Computed values

Q: What does r²SCAN ΔSCF give for a Ga atom (neighbours O at 1.82, 1.90, 1.97 and 1.98 Å; H at 1.74 Å; nearest metal Ga at 2.79 Å; 1.74 Å from the defect) at interstitial H (charge -1; as H on metal; nearest metals Ga at 1.7 Å, In at 2.0 Å, Ga at 3.1 Å, Ga at 3.2 Å and Ga at 3.2 Å) in amorphous In-Ga oxide (In:Ga = 1:5) (remark: not checked against measurements; a learned potential made the glass; usually not the lowest form at this charge; includes a lasting rearrangement of the glass; without the cell's charged background, about 0.2 eV higher per unit of positive charge)?
A: The Ga 2p core-level binding energy shift relative to the Ga average in the defect-free film is -0.52 eV.

Task: estimate the LAK ΔSCF on r²SCAN geometries result for a Ga atom (with a share of the trapped electrons; neighbours O at 1.84, 1.91 and 1.95 Å; nearest metal Ga at 2.46 Å; 3.04 Å from the defect) at interstitial H (charge -1; as a hydroxyl; nearest metals Zn at 2.6 Å, In at 2.6 Å, In at 2.7 Å, Ga at 3.0 Å and In at 3.4 Å) in a-InGaZnO₄ (cooling rate 270 K/ps) (remark: not checked against measurements; a learned potential made the glass; metals trap two of the electrons, and in HSE06 such forms are almost never as stable as charge +1; without the cell's charged background, about 0.2 eV higher per unit of positive charge).
Answer: Ga 2p core-level binding energy shift relative to the Ga average in the defect-free film -0.29 eV

Q: What does HSE06 ΔSCF on r²SCAN geometries give for a Ga atom (neighbours O at 1.86, 1.89, 1.91 and 2.04 Å; H at 1.81 Å; nearest metal In at 3.04 Å; 1.81 Å from the defect) at interstitial H (charge -1; as H on metal; nearest metals Ga at 1.8 Å, In at 2.0 Å, Zn at 2.4 Å, In at 2.5 Å and Ga at 2.8 Å) in amorphous mixed oxide of indium, gallium and zinc in the atomic proportions 3:2:1 (remark: not checked against measurements; a learned potential made the glass; usually not the lowest form at this charge; includes a lasting rearrangement of the glass; without the cell's charged background, about 0.2 eV higher per unit of positive charge)?
A: The Ga 2p core-level binding energy shift relative to the Ga average in the defect-free film is -0.24 eV.

Q: What does LAK ΔSCF on r²SCAN geometries give for a Ga atom (neighbours O at 1.83, 1.83, 1.83 and 1.89 Å; nearest metal Zn at 2.82 Å; 3.97 Å from the defect) at interstitial H (charge +1; as a hydroxyl; nearest metals Zn at 2.2 Å, Zn at 2.4 Å, Ga at 2.4 Å, Zn at 2.5 Å and Zn at 2.5 Å) in amorphous mixed oxide of indium, gallium and zinc in the atomic proportions 1:3:2 (remark: not checked against measurements; a learned potential made the glass; without the cell's charged background, about 0.2 eV higher per unit of positive charge)?
A: The Ga 2p core-level binding energy shift relative to the Ga average in the defect-free film is 0.11 eV.

Task: estimate the HSE06 ΔSCF on r²SCAN geometries result for a complex of nitrogen-site oxygen and fluorine in an interstitial position (O_N–Fᵢ) in alpha-gallium mononitride (charge 0, atom: Ga with 1 F at 1.89 Å and 3 N at 1.91 to 1.93 Å, 1.9 Å from the defect) (remark: such values missed their lab check, which had only other elements).
Answer: EB(Ga 2p) − EB(Ga 2p, perfect crystal) 0.58 eV

Q: What does LAK ΔSCF on r²SCAN geometries give for a Ga atom (neighbours O at 1.87, 1.94 and 1.94 Å; H at 1.59 Å; nearest metal Zn at 2.81 Å; 1.59 Å from the defect) at interstitial H (charge -1; as H on metal; nearest metals Ga at 1.6 Å, Ga at 2.3 Å, Zn at 2.6 Å, Zn at 3.1 Å and Zn at 3.3 Å) in amorphous mixed oxide of indium, gallium and zinc in the atomic proportions 1:3:6 (remark: not checked against measurements; a learned potential made the glass; usually not the lowest form at this charge; without the cell's charged background, about 0.2 eV higher per unit of positive charge)?
A: The Ga 2p core-level binding energy shift relative to the Ga average in the defect-free film is -0.18 eV.

Task: estimate the r²SCAN ΔSCF result for hydrogen in an interstitial position (Hᵢ) in monoclinic gallium sesquioxide (charge +1, atom: Ga with 4 O at 1.80 to 1.94 Å, 2.4 Å from the defect) (remark: such values missed their lab check, which had only other elements).
Answer: Ga 2p binding energy shift with respect to the corresponding site in the pristine bulk 0.72 eV, Ga 2p XPS chemical shift vs. the mean of all gallium sites in the defect-free crystal 0.77 eV, initial-state Ga 2p binding-energy shift with respect to the corresponding site in the pristine crystal 0.72 eV and final-state contribution to the Ga 2p core-level shift relative to the same site in the perfect crystal 0.00 eV

Task: estimate the r²SCAN ΔSCF result for a Ga atom (with a share of the trapped electrons; neighbours O at 1.89, 1.91 and 1.91 Å; nearest metal Zn at 2.71 Å; 1.69 Å from the defect) at an O vacancy (charge 0; the missing O was bonded to 1 In, 1 Ga and 2 Zn; nearest metals Ga at 1.7 Å, Zn at 1.9 Å, Zn at 2.0 Å, In at 2.9 Å and Ga at 3.2 Å) in amorphous mixed oxide of indium, gallium and zinc in the atomic proportions 4:2:3 (remark: not checked against measurements; a learned potential made the glass).
Answer: Ga 2p core-level binding energy shift relative to the Ga average in the defect-free film -0.13 eV